DFT results

* AsGa4PSb2 (Pmm2), +1.5% uniaxial deformation along [010], cell otherwise fixed: r²SCAN strain energy Es 2.149 meV atom⁻¹, σ (uniaxial, tension positive) 1.815 GPa